Computed values

tetragonal Sc₂AlN₃ [I4/mmm, tetragonal], uniaxially strained by +0.75% along [001]
functional: GAM
ΔE vs. the undeformed cell: 0.389 meV per atom
applied uniaxial stress (σ > 0 for tension): 1.811 GPa

Y2H2SeS3 [Pm], +1.5% uniaxial strain along [010], other dimensions held
functional: optB88-vdW
ΔE vs. the undeformed cell: 1.169 meV per atom
applied uniaxial stress (σ > 0 for tension): 1.140 GPa

CuAl [Pm-3m], +0.8% biaxial strain in the (001) plane
functional: PET-OMat-S (machine-learned potential)
ΔE vs. the undeformed cell: -0.073 meV per atom
mean in-plane stress (negative in compression): -0.126 GPa

tetragonal Ti₂Ru₃Al [P4/mmm, tetragonal], ε_biax = +3.6% in the (001) plane, all other strains zero
functional: SevenNet-l3i5 (machine-learned potential)
ΔE vs. the undeformed cell: 59.84 meV per atom
mean in-plane stress (negative in compression): 16.93 GPa

tetragonal SRO [I4/mcm, tetragonal], uniaxially strained by +2% along [001]
functional: MACE-MPA-0 (machine-learned potential)
ΔE vs. the undeformed cell: 1.889 meV per atom
applied uniaxial stress (σ > 0 for tension): 2.341 GPa

monoclinic InGa₂Te₂Se [Cm, monoclinic], -3% (001) biaxial strain
functional: rVV10
ΔE vs. the undeformed cell: 10.19 meV per atom
mean in-plane stress (negative in compression): -1.429 GPa

rhombohedral HgSc₄As₄Se [R3m, rhombohedral], +3% uniaxial deformation along [112̄0], cell otherwise fixed
functional: SevenNet-l3i5 (machine-learned potential)
ΔE vs. the undeformed cell: 5.046 meV per atom
applied uniaxial stress (σ > 0 for tension): 1.855 GPa

MoSi2-type Ti₂Pd [I4/mmm, tetragonal], +1.5% (110) biaxial strain
functional: PET-MAD-S 1.6 (machine-learned potential)
ΔE vs. the undeformed cell: 4.581 meV per atom
mean in-plane stress (negative in compression): 2.966 GPa

monoclinic Ga₃Al₂As₃P₂ [Cm, monoclinic], +2.25% shear, axes [001] and [010]
functional: GGA-PBEsol
ΔE vs. the undeformed cell: 1.958 meV per atom
stress in shear: 1.285 GPa

ε1-copper germanide [Pmmn, orthorhombic], +1.5% (001) biaxial strain
functional: PET-OMat-S (machine-learned potential)
ΔE vs. the undeformed cell: 2.699 meV per atom
mean in-plane stress (negative in compression): 2.246 GPa

tetragonal ordered Mg₀.₈Zn₀.₂O [I4/m, tetragonal], +1% (100) biaxial strain
functional: GGA-PBEsol
ΔE vs. the undeformed cell: 1.693 meV per atom
mean in-plane stress (negative in compression): 3.093 GPa

monoclinic Pb₆S₅ [C2/m, monoclinic], +2% (001) biaxial strain
functional: HISS
ΔE vs. the undeformed cell: 3.571 meV per atom
mean in-plane stress (negative in compression): 1.041 GPa

hexagonal diamond Si [P63/mmc], +1.5% biaxial strain in the (0001) plane, other dimensions held
functional: SCC-DFTB (tight binding)
ΔE vs. the undeformed cell: 6.821 meV per atom
mean in-plane stress (negative in compression): 3.475 GPa

tetragonal Ga₂PN [P4/mmm, tetragonal], +2.4% (001) biaxial strain
functional: PET-OMAD-S (machine-learned potential)
ΔE vs. the undeformed cell: 11.69 meV per atom
mean in-plane stress (negative in compression): 5.572 GPa

SrTiSi2O7 [Cmcm], +0.75% uniaxial strain along [001]
functional: SevenNet-l3i5 (machine-learned potential)
ΔE vs. the undeformed cell: 0.518 meV per atom
applied uniaxial stress (σ > 0 for tension): 1.716 GPa

cubic FrCsPb₂F₆ [Fm3̄m, cubic], -0.8% (111) biaxial strain
functional: PET-MAD-S 1.6 (machine-learned potential)
ΔE vs. the undeformed cell: 0.484 meV per atom
mean in-plane stress (negative in compression): -0.403 GPa

33R-silicon carbide [R3m, rhombohedral], +0.5% (112̄0) biaxial strain
functional: r²SCAN
ΔE vs. the undeformed cell: 0.922 meV per atom
mean in-plane stress (negative in compression): 2.842 GPa

hafnon (hafnium orthosilicate), +1.5% uniaxial deformation along [001], cell otherwise fixed
functional: r²SCAN
ΔE vs. the undeformed cell: 3.652 meV per atom
applied uniaxial stress (σ > 0 for tension): 7.103 GPa

cubic MgYAuGa [F4̄3m, cubic], uniaxially strained by +2% along [110]
functional: LDA
ΔE vs. the undeformed cell: 2.298 meV per atom
applied uniaxial stress (σ > 0 for tension): 1.820 GPa

AlGa3P2Sb2 [C2], -3% biaxial strain in the (100) plane, other dimensions held
functional: GGA-PBEsol
ΔE vs. the undeformed cell: 22.01 meV per atom
mean in-plane stress (negative in compression): -5.230 GPa

monoclinic Rb₂TlInO₄ [P2/m, monoclinic], -2% (010) biaxial strain
functional: r2SCAN+D3(BJ)-ATM
ΔE vs. the undeformed cell: 6.666 meV per atom
mean in-plane stress (negative in compression): -3.385 GPa

Ge13C [I-4m2], +2% biaxial strain in the (001) plane
functional: HISS
ΔE vs. the undeformed cell: 8.608 meV per atom
mean in-plane stress (negative in compression): 3.230 GPa

In3AlAs2Sb2 [Pmm2], +2% uniaxial strain along [010]
functional: GGA-PBEsol
ΔE vs. the undeformed cell: 2.485 meV per atom
applied uniaxial stress (σ > 0 for tension): 1.325 GPa

HP3-silicon disulfide, ε_biax = +1.6% in the (110) plane, all other strains zero
functional: r²SCAN
ΔE vs. the undeformed cell: 2.539 meV per atom
mean in-plane stress (negative in compression): 1.209 GPa

tetragonal zirconium germanate [I4₁/a, tetragonal], +1.5% (001) biaxial strain
functional: rigid-ion Morse (force field)
ΔE vs. the undeformed cell: 8.561 meV per atom
mean in-plane stress (negative in compression): 8.424 GPa

trigonal Cs₃NaMoWO₈ [P3m1, trigonal], -1% (0001) biaxial strain
functional: PET-MAD-S 1.6 (machine-learned potential)
ΔE vs. the undeformed cell: 0.871 meV per atom
mean in-plane stress (negative in compression): -0.693 GPa

Ga2AlBN4 [P-42m], +1.5% biaxial strain in the (001) plane, other dimensions held
functional: MS2
ΔE vs. the undeformed cell: 6.863 meV per atom
mean in-plane stress (negative in compression): 7.569 GPa

monoclinic zinc metavanadate [C2, monoclinic], +1.8% shear, axes [010] and [001]
functional: PET-MAD-S 1.6 (machine-learned potential)
remark: doubtful
ΔE vs. the undeformed cell: 0.532 meV per atom
stress in shear: 0.711 GPa

SbS2 [C2/m], +0.5% biaxial strain in the (001) plane
functional: SCAN+rVV10
ΔE vs. the undeformed cell: 0.274 meV per atom
mean in-plane stress (negative in compression): 0.461 GPa

orthorhombic ruthenium dinitride [Pnnm, orthorhombic], uniaxially strained by +3% along [001]
functional: SCAN
ΔE vs. the undeformed cell: 8.684 meV per atom
applied uniaxial stress (σ > 0 for tension): 10.55 GPa

orthorhombic Au₃Ag₄ [Immm, orthorhombic], uniaxially strained by +1.2% along [010]
functional: MACE-MPA-0 (machine-learned potential)
ΔE vs. the undeformed cell: 0.381 meV per atom
applied uniaxial stress (σ > 0 for tension): 0.573 GPa

SmYO2Br2 [Imma], +0.5% biaxial strain in the (001) plane
functional: MACE-MPA-0+D3(BJ) (machine-learned potential)
ΔE vs. the undeformed cell: 0.439 meV per atom
mean in-plane stress (negative in compression): 0.665 GPa